At the transition-state theory on HSE06-D3(BJ)//r2SCAN+rVV10 level, tetrakis(dimethylamido)titanium adsorbed on a full inhibitor layer of bis(dimethylamino)dimethylsilane (bound by SiMe2(NMe2)2 + H* → SiC4H12N* + C2H7N; 2.1 per nm²) on amorphous SiO₂ surface with an OH density of 4.1 nm⁻² (1.45 nm² surface unit cell) (remark: not checked against measurements; one patch of a glass that a learned potential made; the slab has a lower form; with estimated vibrations) shows a log10 of the rate constant of molecular desorption in s⁻¹ (150 °C) of 11.0 and a log10 of the rate constant of molecular desorption in s⁻¹ (250 °C) of 12.5.

According to transition-state theory on rev-vdW-DF2//r2SCAN+rVV10, tetrakis(ethylmethylamido)hafnium adsorbed on a full inhibitor layer of bis(dimethylamino)dimethylsilane (bound by SiMe2(NMe2)2 + H* → SiC4H12N* + C2H7N; 1.7 per nm²) on amorphous HfO2 with 6.7 OH per nm² (1.19 nm² cell) (remark: not checked against measurements; one patch of a glass that a learned potential made; with estimated vibrations) has a log10 of the rate constant of molecular desorption in s⁻¹ (150 °C) of 11.6.

At the transition-state theory on rev-vdW-DF2//r2SCAN+rVV10 level, H2 adsorbed on amorphous Ta₂O₅ surface of 4.7 OH/nm² carrying the O-MoO₂Cl* product of the MoO₂Cl₂ step O-H* + MoO₂Cl₂ → O-MoO₂Cl* + HCl (1.27 nm² surface unit cell) (remark: not checked against measurements; one patch of a glass that a learned potential made; the precursor's own reaction is doubtful; the reference surface relaxed to a lower form; the slab has a lower form) shows a log10 of the rate constant of molecular desorption in s⁻¹ (350 °C) of 13.1 and a log10 of the rate constant of molecular desorption in s⁻¹ (450 °C) of 13.0.

At the transition-state theory on r2SCAN+rVV10 level, bis(tert-butylimido)bis(dimethylamido)molybdenum adsorbed on a full inhibitor layer of pyridine (bound by pyridine → C5H4N* + ½ H2; 4.6 per nm²) on clean Mo(110) surface (1.54 nm² surface unit cell) (remark: not checked against measurements; with estimated vibrations) shows a log10 of the rate constant of molecular desorption in s⁻¹ (150 °C) of 11.7.